Calculated properties

rhombohedral Dy3CeK4S8 [R-3m, #166] | r²SCAN+rVV10 (remark: 4f levels left out) | computed band gap Eg 0.66 eV